Calculated properties

Calculations on a surface Al atom (bonded to 3 O, and to O of the adsorbate; 0.3 Å above the adsorbate-free surface's top heavy atom) beside intact adsorbed EtOH on clean α-Al2O3(0001) (surface coverage 0.73 nm⁻²) with HSE06 ΔSCF on r²SCAN+rVV10 geometries (remark: its calibration, in a metal, may not carry over) yield an Al 2p3/2 core-level binding energy (CLBE, from the surface's pre-adsorption vacuum level, aligned to one measured peak) of 78.55 eV.

With PBEsol ΔSCF on r²SCAN+rVV10 geometries, we obtain for a surface Al atom (bonded to 6 Ru and 3 Al, and to C and Co of the adsorbate; 0.1 Å below the adsorbate-free surface's top heavy atom) beside intact adsorbed dicobalt hexacarbonyl tert-butylacetylene on bare RuAl(110) surface (surface coverage 1.00 nm⁻²) (remark: its lab check passed, but had no case like this; its calibration, in a metal, may not carry over; at best metastable, as a reacted form is lower) an E_B(Al 2p3/2) (E_F = 0, calibrated to one experimental line) of 72.07 eV.